First-principles data

Compound & System & Method & Remark & Local moment on the Ti atom (charge +2, in its PAW sphere) [μB] & Local moment on the Ti atom (charge +1, in its PAW sphere) [μB] & Local moment on the Ti atom (charge 0, in its PAW sphere) [μB] \\
\hline
normal spinel MgAl$_2$O$_4$ & titanium at an interstitial site (Ti$_\text{i}$) & r²SCAN & the spin is unsure; a lower state may be missing & 1.65 & 2.29 & 1.47 \\